DFT results

compound & space group & theory & bulk modulus K [GPa] \\
\hline
monoclinic Ga$_6$AsSb$_5$ & Cm & PET-OMAD-S (machine-learned potential) & 50 \\
hexagonal KZrPBr$_2$ & P$\bar{6}$m2 & PET-MAD-S 1.6 (machine-learned potential) & 40 \\